Q: What does ωB97M-V//ωB97X-D3(BJ) give for gaseous MnCp(CO)(CNMe) (name: carbonyl(cyclopentadienyl)(methyl isocyanide)manganese) (remark: a ground state's spin is unsure; spin-contaminated)?
A: The change in the anion's energy on relaxing from the neutral's geometry is -0.73 eV.